DFT results

Q: What does ωB97X-D3(BJ) give for gaseous Ru(C6H6)2⁻ (doublet, rearranged, anion of: bis(benzene)ruthenium) (remark: the ion is at best metastable)?
A: The shortest Ru–C distance is 2.002 Å.

Task: estimate the HSE06 on r2SCAN geometries result for the metal atom (of those within 4 Å) whose 1s level changes most at interstitial H (charge +1) in amorphous In-Ga-Zn oxide (In:Ga:Zn = 5:1:6) (remark: such values missed their lab check; a learned potential made the glass; some sites include a lasting rearrangement of the glass).
Answer: arithmetic mean of the unsigned ⁶⁷Zn quadrupole couplings C_Q (eQV_zz/h) at 8 such zinc sites 22.5 MHz, smallest absolute ⁶⁷Zn quadrupole coupling constant C_Q among 8 sites occupied by Zn 13.6 MHz, largest absolute ⁶⁷Zn quadrupole coupling constant C_Q among 8 sites occupied by Zn 31.7 MHz and site-to-site variation in the absolute ⁶⁷Zn quadrupole coupling constant C_Q (1σ, 8 zinc sites) 6.5 MHz

Task: estimate the ωB97X-D3(BJ) result for gaseous MoCpH(CO)3 (name: tricarbonyl(cyclopentadienyl)hydridomolybdenum).
Answer: ∠(C–Mo–Cp)_max 126 deg, smallest C–Mo–H valence angle 66 deg, θ_max(C–Mo–H) 124 deg and Cp–Mo–H bond angle 115 deg

Q: What does HSE06 (partly with r2SCAN force constants) + T-matrix and Boltzmann transport give for indium at the silicon position in beta-trisilicon tetranitride (charge state -3, off-site In (interstitial–vacancy-like), free-carrier scattering neglected, defect concentration 1×10²⁰ cm⁻³, directionally averaged) (remark: the same calculation in r2SCAN missed its lab check on dopants that give free carriers; the defect's scattering is probably a little low; this method makes the pure crystal's conductivity far too high)?
A: The κ_lat at 300 K with the defect modeled as a pure force-constant perturbation is 86.4 W/m-K.

Q: What does r2SCAN+rVV10//rev-vdW-DF2 give for dissociation of adsorbed CH₄ into adsorbed CH₃ and an adsorbed H atom on Al-terminated γ-TiAl(110) (remark: not checked against measurements; the slab's lower magnetic state isn't used)?
A: The ΔE_rxn (species adsorbed separately) is 0.13 eV.

Q: What does HSE06 give for a pair made of a native oxygen interstitial and a native oxygen interstitial in indium gallium zinc oxide in #10 (cation-ordered structure, lowest-energy configuration for each charge state) (remark: the pair may not be bound; not checked against measurements)?
A: The lowest principal elastic dipole moment at charge +2 and E_F = E_v (positive sign: defect expands the lattice) is 19.5 eV, the intermediate principal value of the elastic dipole tensor (positive = expansive) for charge state +2, Fermi level at the VBM is 27.6 eV and the largest elastic dipole eigenvalue at charge +2, Fermi energy at the valence-band maximum (positive if the lattice expands) is 34.5 eV.

Q: What does PBEsol give for wz-ZnO with a cation-site Mg concentration of 50% ((0001) epitaxial film, biaxial strain of -1%, alloy modelled by one Zn₂₄Mg₂₄O₄₈ SQS, spatially uniform P reversal passing through hexagonal BN-like layers) (remark: the same calculation in r2SCAN+rVV10 missed its lab check; real films switch at far lower fields)?
A: The forward intrinsic coercive field (maximum-slope estimate from the switching path) is 25.8 MV/cm and the intrinsic coercive field for backward switching, from the steepest slope of the energy path is 26.0 MV/cm.

Q: What does transition-state theory on r2SCAN+rVV10 give for the reaction [I]* + Hf(NMe2)4 → NMe2* + [I]Hf(NMe2)3 (Hf(NMe2)4 = tetrakis(dimethylamido)hafnium) at a full inhibitor layer of iodoethane (bound by EtI → C2H4* + I* + ½ H2; 2.7 per nm²) on pristine W(110) (surface cell area 1.48 nm², p = 10 Pa) (remark: not checked against measurements; an unconfirmed saddle; with estimated vibrations)?
A: The log10 of the forward prefactor in s⁻¹ at 250 °C, with the adsorbed state as the initial state is 8.5 and the log10 of the rate constant from the adsorbed state in s⁻¹ at 250 °C is -5.8.

Q: What does PBE0-D3(BJ)//ωB97X-D3(BJ) give for the gas-phase ion-pair formation e⁻ + B(OMe)3 → B(OMe)2⁺ + OCH3⁻ + e⁻ (remark: not checked against measurements)?
A: The thermodynamic threshold energy at 0 K is 10.23 eV.

Q: What does r2SCAN+rVV10 give for the reaction Si-N + H2 → Si-H + H-N of one molecule with one Si-N bond in a-SiBCN (8 at.% H, Si₂₈B₂₄N₅₄C₈H₁₀ supercell) (at one 1.77 Å bond picked as typical, with the attacked Si bonded to 4 N, and the leaving N to 1 B and 2 Si at angles of 110° and 130° to the bond, at the transition state) (remark: the glass is a bond-switching model; the highest of 2 saddles; the attacked bond doesn't fully break)?
A: The net atomic charge on the attacked Si (Bader) is 2.95 e, the Bader charge on the leaving N atom is -1.96 e, the Bader charge q of the attacking H from the incoming molecule is -0.68 e and the transferred-H Bader charge is 0.42 e.

Q: What does transition-state theory on rev-vdW-DF2//r2SCAN+rVV10 give for MoCl5 adsorbed on a full inhibitor layer of isopropanol (bound by iPrOH → C3H7O* + ½ H2; 3.9 per nm²), less one molecule per cell, on pristine Mo(110) (supercell area of 1.54 nm²) (remark: not checked against measurements; the inhibitors move aside, over an unknown barrier; with estimated vibrations)?
A: The Arrhenius activation energy of molecular desorption at 400 °C is 4.84 eV, the common logarithm of k_des in s⁻¹ for the molecularly adsorbed species leaving intact at 250 °C is -28.6, the common logarithm of k_des in s⁻¹ for the molecularly adsorbed species leaving intact at 400 °C is -18.2 and the common logarithm of k_des in s⁻¹ for the molecularly adsorbed species leaving intact at 550 °C is -11.6.

Task: estimate the r2SCAN ΔSCF on r2SCAN+rVV10 geometries result for a surface Ga atom (bonded to H and 3 N; level with the surface's top heavy atom; one of 9 alike) of GaN(0001), with H on three in four of the top Ga atoms (remark: its lab check passed, but had no case like this; the slab has an unscreened polarization field; the slab's own field lowers the top's lines by roughly 0.2 eV against the substrate's).
Answer: Ga 2p3/2 core-level shift with respect to the substrate line -0.33 eV and initial-state contribution to the Ga 2p3/2 core-level shift relative to the substrate peak -0.45 eV